First-principles data

At the r²SCAN+rVV10 level, Pca2₁ Hf0.5Zr0.5O2 with 6.25% Gd on cation sites, compensated by vacancies on 1.56% of O sites ((001) film, -2% biaxial strain, Hf15Zr15Gd2O63 SQS cell, single domain, axis 1 = long axis, axis 3 ∥ P (fluorite reference)) (remark: not checked against measurements) shows an elastic constant C44 of 90 GPa, an elastic constant C55 of 91 GPa and an elastic constant C66 of 134 GPa.
At the RPBE at r²SCAN's lattice level, a C_O-Ga_i pair in β-Ga2O3 (charge +1, at a 3-fold site of O and a 4-fold site of Ga, C1 but nearly Cs symmetry, local vibrational mode: the only one) (remark: its lab check passed, but had no case like this) shows a harmonic wavenumber of 928 cm-1.
According to HSE06-D3(BJ)//r²SCAN+rVV10, the reaction Cu(acac)* + Hacac(g) → Cu(acac)2* + H* (on O) at a top Cu atom (originally bonded to 3 O) on bare CuO(111) surface (lateral cell area of 1.39 nm²) (remark: not checked against measurements; a state may be metastable; crowded by its periodic images; r2SCAN+rVV10 distorts this crystal's cell) has a reaction energy of the ligand's uptake of -1.23 eV.
At the r2SCAN meta-GGA level, an O atom (bonded to 1 Ga and 3 Zn; 3.43 Å from the defect) at interstitial H (charge -1; as H on metal; nearest metals Zn at 1.7 Å, Zn at 1.8 Å, In at 2.2 Å, Zn at 2.5 Å and In at 3.2 Å) in amorphous InGaZnO4 (remark: such values missed their lab check; a learned potential made the glass; usually not the lowest form at this charge) shows a quadrupole coupling C_Q of ¹⁷O of -2.29 MHz and a field-gradient asymmetry η of 0.62.
At the scalar-relativistic r²SCAN level, an isolated pair of neutral Ti and Y atoms (lowest electronic state found, spin-unrestricted) shows a net number of unpaired spins (2 Å apart) of 5.
At the GGA-PBEsol level, the band of the Al-N stretch of NH bonded to Al and Hf (mixed with the motion of the slab's own bonds; one mode per cell) at the reacting site after the step N-H* + Hf(NEtMe)4 → N-Hf(NEtMe)3* + HNEtMe on (NH2 + H)/AlN(10-10) at full coverage (one NH2 atop each surface Al, one H atop each surface N) (lateral cell size 0.9 nm²) (remark: the product may have lower forms) shows a mean length of the stretching bonds of 1.833 Å.
According to harmonic transition-state theory on RPBE//rev-vdW-DF2, Al(CH3CH(CH2)CH3)2* + TiCl4* → Al(CH3CH(CH2)CH3)2Cl* + TiCl3* on the Al-terminated γ-TiAl(110) surface (remark: may include the slab's own magnetism; the program warned about an electronic state) has a log10 of the backward rate constant in s⁻¹ (300 °C, per site at unit coverages) of 10.6.
At the r²SCAN+rVV10 on rescaled rev-vdW-DF2 geometries level, a single Pt-for-Si substitution in the terminating Si plane of IrSi(011) (indexed with b < a < c) (remark: the same calculation in rev-vdW-DF2 missed its lab check on pure metals) shows a substitution energy (Pt taken from solid Pt, Si returned to solid Si) of 2.17 eV.
At the LAK on r²SCAN geometries level, an O atom (bonded to 1 In and 2 Ga; 2.69 Å from the defect) at an O vacancy holding one H (charge +1; as H on metal; the missing O was bonded to 3 In; nearest metals In at 2.0 Å, In at 2.1 Å, In at 2.5 Å, Ga at 3.2 Å and In at 3.5 Å) in amorphous In-Ga oxide (In:Ga = 1:1) (remark: such values missed their lab check; a learned potential made the glass) shows a quadrupole coupling C_Q of ¹⁷O of 6.04 MHz.
According to LAK + Landauer transport, the asymmetric 40.5° grain boundary (5 -14 3)/(-5 -13 6) (Σ23) in bcc W (remark: the same calculation in r2SCAN missed its lab check) has a specific resistance of 1.82 fΩ m², a mean electron reflection probability (incident from the (5 -14 3) grain) of 58.0 %, a mean electron reflection probability (incident from the (-5 -13 6) grain) of 56.9 % and a Landauer conductance per area of 0.3165 ×10¹⁵ S/m².
According to LAK on r²SCAN geometries, an O atom (bonded to 1 In and 2 Ga; 3.19 Å from the defect) at interstitial H (charge -1; as H on metal; nearest metals Zn at 1.6 Å, In at 1.8 Å, In at 3.2 Å, In at 3.4 Å and Ga at 3.5 Å) in amorphous In-Ga-Zn-O (In:Ga:Zn = 2:1:1) (remark: such values missed their lab check; a learned potential made the glass; usually not the lowest form at this charge; includes a lasting rearrangement of the glass) has a quadrupole coupling C_Q of ¹⁷O of 4.10 MHz.
According to r²SCAN+rVV10, one Na atom on free-standing monolayer 1H-MoS2 with two neighbouring S vacancies in the upper face (at the transition state for passing through) has a height above the sheet's mid-plane of -0.10 Å, a Bader charge of Na of 0.77 e, a Hirshfeld moment of Na of 0.02 μB, a net spin moment of 1 μB, a shortest Na-S distance of 2.48 Å and a shortest Na-Mo distance of 2.63 Å.
At the scalar-relativistic Hartree-Fock level, the Ge + Rb system (two neutral atoms in free space) (lowest electronic state found, relative to the separated-atom limit) (remark: not checked against measurements) shows an interaction energy (1.3 Å apart) of 48.48 eV, an interaction energy (1.4 Å apart) of 33.94 eV, an interaction energy (1.5 Å apart) of 24.01 eV, an interaction energy (1.6 Å apart) of 17.21 eV, an interaction energy (1.8 Å apart) of 9.214 eV and an interaction energy (2 Å apart) of 5.178 eV.
At the PBE0-D3(BJ) level, the gas-phase reaction GaH2(OiPr) → GaH2(OH) + propene (remark: not checked against measurements) shows a reaction enthalpy at 298 K of 67.0 kJ/mol and a reaction entropy at 298 K and 1 bar of 169 J/(mol K).
According to r²SCAN ΔSCF on r²SCAN+rVV10 geometries, a surface Zr atom (bonded to 6 O, and to O of the adsorbate; 1.8 Å below the adsorbate-free surface's top heavy atom) beside the adsorbed product of the step OH* + MeSO3H → O3SMe* + H2O on hydroxylated m-ZrO2(-111) at a bridging OH coverage of 4.5 nm⁻² (adsorbed at an areal density of 0.75/nm²) (remark: its lab check passed, but had no case like this; its calibration, in a metal, may not carry over; the product may have lower forms; less sure for a transition metal in a compound) has a core-level Zr 3d5/2 binding energy (from the vacuum level of the adsorbate-free surface, calibrated to one measured line) of 186.33 eV.
According to BEEF-vdW on rev-vdW-DF2 geometries, an ordered monolayer of the thiol C10H5F17S (R-SH → RS* + ½ H2, R = 1H,1H,2H,2H-perfluorodecyl) on clean Cu(100) single-crystal surface (molecular coverage 2.63 nm⁻², 1 per periodic cell) (remark: this kind of calculation missed its lab check; without the metal adatoms that real thiolates bind; such changes were mostly too negative) has a change in work function on coating of -0.81 eV.
At the ωB97M-V/SMD//B3LYP-D4 level, the first transition state in the aqueous cleavage of the Si-Si bond of SiH2(OH)-Si(SiH3)3 (a cluster model of silicon) by water (3 further explicit waters, in pure water, direct path with no adduct; at this point: Si-O forms, Si-Si breaks and H transfer) shows a Si-Si Wiberg bond order (bond to the leaving group) of 0.09, an intrinsic atomic orbital charge on the central Si of 1.36 e, an intrinsic atomic orbital charge on the leaving Si of -0.56 e and a Si-O Wiberg bond order (forming bond) of 0.63.
According to ωB97M-V/SMD//B3LYP-D4, the aqueous cleavage of the Si-N bond of SiF3-NHSiH3 (a cluster model of silicon nitride) by NH2OH (by its O) (explicit solvation by 3 further H2O, 1 mol dm⁻³ etchant, by an associative mechanism) (remark: this method missed its lab check) has an electronic energy of the reactant complex relative to the separated reactants of -28.4 kJ/mol, an electronic energy of the first intermediate relative to the separated reactants (adduct) of -42.1 kJ/mol, an electronic energy of the second transition state relative to the separated reactants (H transfer) of -30.9 kJ/mol, an electronic energy of the second intermediate relative to the separated reactants (adduct) of -85.2 kJ/mol, an electronic energy of the third transition state relative to the separated reactants (Si-O forms) of -50.6 kJ/mol and an electronic energy of the third intermediate relative to the separated reactants (adduct) of -67.5 kJ/mol.
According to GGA-PBEsol, W_Al at the Σ5 (310)[001] STGB of CsCl-type RhAl (Γ = 1/0.84 atoms/nm²) (remark: not checked against measurements) has a Rice-Wang change in the work of separation per solute atom (negative if embrittling) (solute at its most stable site on either fracture surface) of 0.01 eV.
At the LC-ωPBE-D3(BJ)/SMD//B3LYP-D4 with no outer waters level, the reaction [Ca(H2O)9]²⁺ + H3SiO4⁻ ⇌ [Ca(H3SiO4)(H2O)6]⁺ + 3 H2O in aqueous solution (ligand, in any protonation state: silicate) (remark: the same calculation in ωB97M-V/SMD missed its lab check; the method's mean absolute error on like measurements is 8.8 log units) shows a log10 of the binding constant at 25 °C of 11.0.
At the scalar-relativistic r²SCAN level, the Ar + Hf system (two neutral atoms in free space) (for the lowest state found, signed by the polarity of the hafnium end) shows a dipole moment (0.7 Å apart) of -2.67 D, a dipole moment (0.8 Å apart) of -1.33 D, a dipole moment (0.9 Å apart) of 0.04 D, a dipole moment (1 Å apart) of -1.72 D, a dipole moment (1.1 Å apart) of -0.94 D and a dipole moment (1.2 Å apart) of -0.20 D.
At the RPBE//r²SCAN+rVV10 level, the reaction Zn(CO)2* + 2 F* → Zn vacancy + ZnF2(CO)2(g) at a top Zn atom (originally bonded to 4 F and 1 O) on fluorinated wurtzite ZnO(10-10), with 11.9 F per nm² (1.34 nm² cell) (remark: not checked against measurements; a state may be metastable; the surface is metastable, as it has a lower form) shows a desorption energy of the etch product of 0.72 eV.
According to r²SCAN + T-matrix and Boltzmann transport, the point defect Ag_C in 3C-SiC (space group F-43m) (defect charge +3, carrier-phonon scattering not included) (remark: this method missed its lab check on dopants that give free carriers; the defect's scattering is probably a little low) has a threshold defect concentration (lowering the lattice thermal conductivity at 300 K by 10%) of 3.5e+18 cm⁻³ and a threshold defect concentration (lowering the lattice thermal conductivity at 300 K by 50%) of 5.1e+19 cm⁻³.
At the r²SCAN+rVV10 level, (La, Ta) co-doped rutile TiO2 with 1 La and 1 Ta on Ti sites in 16 formula units (most stable ordering identified (P1), optimized at zero stress, undistorted rutile axes labeled so that a ≤ b) (remark: not checked against measurements; the rutile cell is partly reconstructed; the rutile cell can't hold a distortion that may lower it; the cell is polar, so this may be a frozen ferroelectric's response; undoped rutile TiO2 comes out much too soft; includes local shifts around the defects) shows an ionic polarization from formal charges of 18.3 μC/cm².
According to r2SCAN meta-GGA, diffusion of the Co self-interstitial along the coincidence interface of B20 CoSi(001) with TiN(001) (matched at 4:9 surface cells, rotated by 0°, TiN strained by -2.4% and -2.4%) (remark: this method missed its lab check; an idealized interface; a path might leave an antisite behind; the host has moments that may be an artifact; not relaxed in its magnetic state; the interface was relaxed in a higher electronic state) has a migration barrier (along [100]) of 1.87 eV, a migration barrier (along [010]) of 1.87 eV, a migration barrier in the easiest direction minus the bulk's of 0.47 eV and a migration barrier in the easiest direction minus the bulk's, plus the segregation energy of -3.89 eV.
According to r²SCAN+rVV10, the band of the bend of AsH bonded to As and two Ga (the higher in wavenumber of 2 such; 4 modes per cell) on GaAs(100)-(2×2), ending in As dimers with one H each (lateral cell size 1.3 nm²) has a harmonic wavenumber (intensity-weighted mean) of 630 cm-1 and a harmonic wavenumber with D in place of H of 449 cm-1.
At the PBE0-D3(BJ)//ωB97X-D3(BJ) level, the gas-phase dissociation C6H5Cl → C6H4Cl (SMILES Clc1[c]cccc1) + H (parent molecule: chlorobenzene) (remark: not checked against measurements) shows a bond dissociation energy at 0 K of 4.73 eV.
At the r²SCAN+rVV10 level, a slab model of the monoclinic Hf0.5Zr0.5O2 (010) surface (P21/c, free-standing, 6 cation layers) (alternating Hf and Zr planes, 1×2 supercell, clean surfaces) (remark: not checked against measurements) shows a surface energy (mean of both faces) of 1.69 J/m², an energy relative to the bulk monoclinic (P21/c) phase of 466.3 meV per cation and a magnitude of the difference between its faces' vacuum levels of 0.02 eV.
At the r²SCAN+rVV10//rev-vdW-DF2 level, the decomposition of surface-bound CF2O to surface-bound CFO and fluorine adatom on Ir(111) (remark: the same calculation in rev-vdW-DF2 missed its lab check) shows an activation barrier from the adsorbed reactant of 0.09 eV and an energy of the transition state relative to the gas-phase reactant of -0.69 eV.
At the transition-state theory on r²SCAN+rVV10 level, the reaction [C2H5S2]* + MoO2Cl2 → Cl* + [C2H5S2]MoO2Cl at a full inhibitor layer of 1,2-ethanedithiol (bound by ethanedithiol + OH* → C2H5S2* + H2O; 2.7 per nm²), less one molecule per cell, on amorphous Al2O3 with 7.2 OH per 100 Å² of surface (A = 1.11 nm², P = 10 Pa) (remark: not checked against measurements; one patch of a glass that a learned potential made; the slab has a lower form; with estimated vibrations) shows a Arrhenius activation energy of the reaction from the adsorbed state (400 °C) of 0.89 eV, a log10 of the prefactor of the reaction from the adsorbed state in s⁻¹ (400 °C) of 13.3, a log10 of the rate constant of the reaction from the adsorbed state in s⁻¹ (400 °C) of 6.7, a log10 of the reverse rate constant in s⁻¹ (400 °C) of 7.6, a Arrhenius activation energy of desorption of the gaseous product (400 °C) of 1.00 eV and a log10 of the prefactor of desorption of the gaseous product in s⁻¹ (400 °C) of 20.1.
At the RPBE//rev-vdW-DF2 level, Ru(cyclo[CH2CHCHCHCHCH]) adsorbed on Ru(10-11) (remark: the same calculation in rev-vdW-DF2 missed its lab check) shows a formation energy (against Ru(s), CH4(g) and H2(g)) of 7.07 eV.
According to LAK, C14 Laves phase BaMg2 (r²SCAN geometry) has a mean Fermi velocity of 4.27 ×10⁵ m/s.